Calculated properties

Crystal, Symmetry, Theory, Result
Sc2PdGa3, Fmmm, DFT (r2SCAN), absorptive part of the interband relative permittivity at 0.5 eV 43; absorptive part of the interband relative permittivity at 0.75 eV 17; absorptive part of the interband relative permittivity at 1 eV 14; absorptive part of the interband relative permittivity at 1.25 eV 22; absorptive part of the interband relative permittivity at 1.5 eV 23; absorptive part of the interband relative permittivity at 2 eV 18
ZrIr6Si4, #187, DFT (r2SCAN), absorptive part of the interband relative permittivity at 0.5 eV 32; absorptive part of the interband relative permittivity at 0.75 eV 34; absorptive part of the interband relative permittivity at 1 eV 19; absorptive part of the interband relative permittivity at 1.25 eV 15; absorptive part of the interband relative permittivity at 1.5 eV 18; absorptive part of the interband relative permittivity at 2 eV 23
ScCuAu, I4mm, DFT (r2SCAN), absorptive part of the interband relative permittivity at 0.5 eV 9.3; absorptive part of the interband relative permittivity at 0.75 eV 7.9; absorptive part of the interband relative permittivity at 1 eV 8.2; absorptive part of the interband relative permittivity at 1.25 eV 14; absorptive part of the interband relative permittivity at 1.5 eV 20; absorptive part of the interband relative permittivity at 2 eV 15
Sr3PtCu, #11, DFT (r2SCAN), absorptive part of the interband relative permittivity at 3 eV 6.8; absorptive part of the interband relative permittivity at 5 eV 3.3
Sr3Pt4Ga2, #12, DFT (r2SCAN), absorptive part of the interband relative permittivity at 3 eV 11; absorptive part of the interband relative permittivity at 5 eV 5.1
MnNi4Ga3, R-3m, DFT (r2SCAN), absorptive part of the interband relative permittivity at 3 eV 10; absorptive part of the interband relative permittivity at 5 eV 8.3
Ca2IrN2, I4/mmm, DFT (r2SCAN), absorptive part of the interband relative permittivity at 0.5 eV 31; absorptive part of the interband relative permittivity at 0.75 eV 12; absorptive part of the interband relative permittivity at 1 eV 7.9; absorptive part of the interband relative permittivity at 1.25 eV 4.8; absorptive part of the interband relative permittivity at 1.5 eV 4.1; absorptive part of the interband relative permittivity at 2 eV 11
EuCoOS, #186, DFT (r2SCAN), absorptive part of the interband relative permittivity at 0.5 eV 21; absorptive part of the interband relative permittivity at 0.75 eV 14; absorptive part of the interband relative permittivity at 1 eV 9.2; absorptive part of the interband relative permittivity at 1.25 eV 4.5; absorptive part of the interband relative permittivity at 1.5 eV 3.5; absorptive part of the interband relative permittivity at 2 eV 2.7
Y3NbPt12, P4/mmm, DFT (r2SCAN), absorptive part of the interband relative permittivity at 3 eV 23; absorptive part of the interband relative permittivity at 5 eV 10
Sc4SnTe3, I4/mmm, r²SCAN+rVV10, absorptive part of the interband relative permittivity at 0.5 eV 11; absorptive part of the interband relative permittivity at 0.75 eV 7.0; absorptive part of the interband relative permittivity at 1 eV 7.8; absorptive part of the interband relative permittivity at 1.25 eV 8.9; absorptive part of the interband relative permittivity at 1.5 eV 10; absorptive part of the interband relative permittivity at 2 eV 11
CoPt2Zn, #47, DFT (r2SCAN), absorptive part of the interband relative permittivity at 3 eV 17; absorptive part of the interband relative permittivity at 5 eV 6.6
Y4Rh3Zn, P4/mmm, DFT (r2SCAN), absorptive part of the interband relative permittivity at 3 eV 10; absorptive part of the interband relative permittivity at 5 eV 10
HgS, P42/mnm, r²SCAN+rVV10, absorptive part of the interband relative permittivity at 0.5 eV 3.0; absorptive part of the interband relative permittivity at 0.75 eV 2.9; absorptive part of the interband relative permittivity at 1 eV 2.8; absorptive part of the interband relative permittivity at 1.25 eV 2.7; absorptive part of the interband relative permittivity at 1.5 eV 2.7; absorptive part of the interband relative permittivity at 2 eV 2.8
Ba2Mg3In4Ga, #115, DFT (r2SCAN), absorptive part of the interband relative permittivity at 3 eV 12; absorptive part of the interband relative permittivity at 5 eV 3.6
MgGa2Al2, #15, DFT (r2SCAN), absorptive part of the interband relative permittivity at 3 eV 7.6; absorptive part of the interband relative permittivity at 5 eV 1.6
SrCaAuSi3, Fmmm, DFT (r2SCAN), absorptive part of the interband relative permittivity at 0.5 eV 14; absorptive part of the interband relative permittivity at 0.75 eV 26; absorptive part of the interband relative permittivity at 1 eV 16; absorptive part of the interband relative permittivity at 1.25 eV 8.2; absorptive part of the interband relative permittivity at 1.5 eV 7.6; absorptive part of the interband relative permittivity at 2 eV 12
Ca2Pd4Bi3, #64, DFT (r2SCAN), absorptive part of the interband relative permittivity at 3 eV 10; absorptive part of the interband relative permittivity at 5 eV 7.6
HfCuAu, #123, DFT (r2SCAN), absorptive part of the interband relative permittivity at 0.5 eV 31; absorptive part of the interband relative permittivity at 0.75 eV 30; absorptive part of the interband relative permittivity at 1 eV 34; absorptive part of the interband relative permittivity at 1.25 eV 25; absorptive part of the interband relative permittivity at 1.5 eV 20; absorptive part of the interband relative permittivity at 2 eV 21
Ti8C4O3N, #166, DFT (r2SCAN), absorptive part of the interband relative permittivity at 3 eV 6.0; absorptive part of the interband relative permittivity at 5 eV 9.0
Ti2Be17, P63/mmc, DFT (r2SCAN), absorptive part of the interband relative permittivity at 3 eV 13; absorptive part of the interband relative permittivity at 5 eV 10
Y4Ni3Pd, #6, DFT (r2SCAN), absorptive part of the interband relative permittivity at 3 eV 11; absorptive part of the interband relative permittivity at 5 eV 5.6
Ir2ZnB, P63/mmc, DFT (r2SCAN), absorptive part of the interband relative permittivity at 0.5 eV 40; absorptive part of the interband relative permittivity at 0.75 eV 19; absorptive part of the interband relative permittivity at 1 eV 18; absorptive part of the interband relative permittivity at 1.25 eV 12; absorptive part of the interband relative permittivity at 1.5 eV 8.7; absorptive part of the interband relative permittivity at 2 eV 25
Sr2Pt5Cu5, #47, DFT (r2SCAN), absorptive part of the interband relative permittivity at 0.5 eV 17; absorptive part of the interband relative permittivity at 0.75 eV 13; absorptive part of the interband relative permittivity at 1 eV 20; absorptive part of the interband relative permittivity at 1.25 eV 35; absorptive part of the interband relative permittivity at 1.5 eV 35; absorptive part of the interband relative permittivity at 2 eV 26
ScCu2As2, P-3m1, DFT (r2SCAN), absorptive part of the interband relative permittivity at 0.5 eV 20; absorptive part of the interband relative permittivity at 0.75 eV 11; absorptive part of the interband relative permittivity at 1 eV 6.4; absorptive part of the interband relative permittivity at 1.25 eV 6.6; absorptive part of the interband relative permittivity at 1.5 eV 8.0; absorptive part of the interband relative permittivity at 2 eV 10